First-principles data

With DFT-HSE06, we obtain for a near-interfacial O vacancy in the am-Al2O3/ZnO(11-20) heterostructure (0.5 Å into ZnO from interface no. 1, site having 1 Al and 3 Zn atoms as bonding partners) (remark: one site in one model; a metastable level; this method missed its lab check; includes rebonding) a vertical charge transition level above the ZnO VBM (charge +1 → 0) of 3.04 eV, a lattice relaxation energy following the vertical +1 → 0 transition of 1.11 eV, a vertical charge transition level above the ZnO VBM (charge 0 → +1) of 0.60 eV, a lattice relaxation energy following the vertical 0 → +1 transition of 1.33 eV and a mass-weighted distortion ΔQ (+1/0) of 5.7 amu^½ Å.